Calculated properties

Q: What does ωB97X-D3(BJ) give for the gas-phase ligand exchange Sc(N(CH3)2)3 + AlH3 → ScH(N(CH3)2)2 + AlH2(N(CH3)2)?
A: The Sc–H internuclear separation for the new bond in the first-listed product is 1.87 Å, the Mayer bond order between the newly bonded Sc and H atoms in the first product is 0.95, the Hirshfeld atomic charge of scandium in product 1 is 0.64 e, the interatomic distance R(Al-N) of the newly created bond in the second product is 1.77 Å, the Mayer bond order of the second product's new aluminum–nitrogen bond is 1.20 and the net charge on Al in the second product from Hirshfeld population analysis is 0.49 e.

Task: estimate the r2SCAN+rVV10 result for a free-standing (110) film of 8 cation layers cut from tetragonal (P42/nmc) Hf0.5Zr0.5O2 (indexed on a 3.6 × 3.6 × 5.2 Å cell, Hf and Zr in alternate planes, with 2 H2O taken up on each face per 26 Å² cell) (remark: not checked against measurements; it may have no barrier to the lower form; only metastable).
Answer: layer-averaged cation Bader charge (cation layer 1 from the surface, mean of top and bottom) 2.70 e, layer-averaged cation Bader charge (cation layer 2 from the surface, mean of top and bottom) 2.67 e, layer-averaged cation Bader charge (cation layer 3 from the surface, mean of top and bottom) 2.68 e and layer-averaged cation Bader charge (cation layer 4 from the surface, mean of top and bottom) 2.68 e